Computed values

α-cristobalite SiO2(101) with 4.9 single silanols per nm², reaction O-H* + AlMe2Cl → O-AlMeCl* + CH4 (first ligand exchange), 1.63 nm² cell by RPBE//r²SCAN+rVV10 (remark: not checked against measurements) => adsorption energy before reaction (negative if bound) -0.50 eV, reaction energy (from the separated reactants to the separated products) -2.04 eV, reaction energy (from the separated reactants to the adsorbed products, before desorption) -1.92 eV, desorption energy of the gaseous product -0.12 eV